First-principles data

formula	symmetry	system	theory	remark	result
Zn7S2Se2Te3	C2/m, monoclinic	-	DFT (PBEsol)	-	computed band-gap energy 0.00 eV
Bi2InTe4	Pbam, orthorhombic	-	MACE-MPA-0 (machine-learned potential)	doubtful: it relaxed to a cell whose proportions differ from the given one's by over 8%	mean atomic volume 36.3 Å^3/atom
Ti3Pd4	I4/mmm	-	HSE12s	-	computed band-gap energy 0.00 eV
MoNbTi2S8	Pmm2, orthorhombic	-	rev-vdW-DF2	-	mean atomic volume 18.7 Å^3/atom
CaPbSn2O6	Pmm2	at 3 GPa	r2SCAN meta-GGA	-	longest O bond length in the first coordination shell 2.094 angstrom; volume strain ε_V -1.927 %
PbCdRb2Te4	I-42m, tetragonal	-	DFT (PBEsol)	-	mean atomic volume 35.4 Å^3/atom
CuAg7	Fmmm, orthorhombic	-	EAM (force field)	without LO-TO splitting	highest-frequency Γ mode without LO–TO splitting 183 1/cm
Co4RhNi	P-6m2	-	HSE06 hybrid DFT	-	ΔE_f -0.16 eV per atom
CuPd5	P-62m, hexagonal	-	EAM (force field)	-	mean atomic volume 14.4 Å^3/atom
BiBa2Br	R-3m, rhombohedral	-	HSE06 hybrid DFT	-	a 5.067 angstrom; lattice parameter c 23.68 angstrom; mass per unit volume 5.332 g/cm³; nearest-neighbor distance averaged over all atoms 3.494 angstrom
InScK2O4	P-6m2, hexagonal	+2% (0001) biaxial strain	r2SCAN meta-GGA	-	electron band mass 0.50 mₑ
W3Ti3CN5	P3m1, trigonal	-	PET-OMat-S (machine-learned potential)	-	mean atomic volume 10.0 Å^3/atom